r2SCAN predicts that CaFeAuP in P4/nmm, #129 has a nearest neighbours (Fe–P) of 2.31 Å, a nearest neighbours (Au–Au) of 2.71 Å and a nearest neighbours (Ca–P) of 3.03 Å.
r2SCAN gives ZrNiIr in Imma, #74 a nearest neighbours (Ni–Ni) of 2.43 Å, a nearest neighbours (Ni–Ir) of 2.53 Å and a nearest neighbours (Zr–Ir) of 2.90 Å.
r2SCAN predicts that HfZr₄N in C2/c, #15 has a nearest neighbours (Zr–N) of 2.25 Å and a nearest neighbours (Hf–Zr) of 3.19 Å.
r2SCAN gives FrNb(PO4)2 in C2/m a nearest neighbours (P–O) of 1.48 Å, a nearest neighbours (Nb–O) of 1.94 Å and a nearest neighbours (Fr–O) of 3.23 Å.
r2SCAN+rVV10 predicts that Cs₅Br₄F in I4, #79 has a nearest neighbours (Cs–F) of 2.88 Å and a nearest neighbours (Cs–Br) of 3.48 Å.
r2SCAN+rVV10 gives Ba2TiSe4 in P21/m a nearest neighbours (Ti–Se) of 2.36 Å and a nearest neighbours (Ba–Se) of 3.26 Å.
r2SCAN+rVV10 gives Rb₄LiI₅ in R-3m, #166 a nearest neighbours (Li–I) of 3.23 Å and a nearest neighbours (Rb–I) of 3.61 Å.
r2SCAN gives MgPtSbO₆ in P-31c, #163 a nearest neighbours (Pt–O) of 1.98 Å, a nearest neighbours (Sb–O) of 1.99 Å and a nearest neighbours (Mg–O) of 2.13 Å.
r2SCAN predicts that La₁₁Ni₄Zn₉ in Cmmm, #65 has a nearest neighbours (La–Ni) of 2.79 Å, a nearest neighbours (Ni–Zn) of 2.81 Å, a nearest neighbours (Zn–Zn) of 2.81 Å and a nearest neighbours (La–Zn) of 3.18 Å.
r2SCAN predicts that MgCu₄Zn₂ in I4/mmm, #139 has a nearest neighbours (Zn–Zn) of 2.42 Å, a nearest neighbours (Cu–Cu) of 2.44 Å and a nearest neighbours (Mg–Cu) of 2.69 Å.
r2SCAN gives Lu₂Ni₁₇ in P6₃/mmc, #194 a nearest neighbours (Ni–Ni) of 2.32 Å and a nearest neighbours (Lu–Ni) of 2.78 Å.
r2SCAN gives Sc₄V₂In₃N₃ in C2/c, #15 a nearest neighbours (V–N) of 2.10 Å, a nearest neighbours (Sc–N) of 2.19 Å and a nearest neighbours (In–In) of 2.99 Å.
r2SCAN gives ScMg5Cu6 in Cmmm a nearest neighbours (Mg–Cu) of 2.69 Å and a nearest neighbours (Sc–Cu) of 2.71 Å.
r2SCAN gives LiSr₂Al(CN₂)₄ in C2/c, #15 a nearest neighbours (C–N) of 1.20 Å, a nearest neighbours (Al–N) of 1.85 Å, a nearest neighbours (Li–N) of 2.05 Å and a nearest neighbours (Sr–N) of 2.53 Å.
r2SCAN+rVV10 predicts that RbNaInBr₃ in P2₁/m, #11 has a nearest neighbours (Na–Br) of 2.81 Å, a nearest neighbours (In–Br) of 2.88 Å and a nearest neighbours (Rb–Br) of 3.41 Å.
r2SCAN gives Rb3Cm(PO4)2 in P-3m1 a nearest neighbours (P–O) of 1.51 Å, a nearest neighbours (Cm–O) of 2.33 Å and a nearest neighbours (Rb–O) of 2.70 Å.